Formula & System & Theory & Remark & Imaginary frequency ν‡ with the rest of the glass network frozen [cm⁻¹] & Distance between the attacked Si and the leaving H [angstrom] & Si···Cl separation of the attacked centre and the guest molecule's Cl [angstrom] & Distance between the Cl of the molecule and the transferred H [angstrom] & Distance d between the departing hydrogen and the hydrogen being transferred [angstrom] \\
\hline
hydrogenated amorphous silicon carbonitride (a-SiCN:H, 39 at.% H, Si$_{36}$N$_{22}$C$_{28}$H$_{54}$ cell) & reaction Si-H + HCl → Si-Cl + H2 of one molecule with one Si-H bond, at one 1.49 Å bond picked for a low transition state, with the attacked Si bonded to 1 H, 1 N and 2 C, and the leaving H to 1 Si, at the transition state & r²SCAN+rVV10 & the glass is a bond-switching model & 478 & 1.89 & 3.03 & 1.94 & 0.81 \\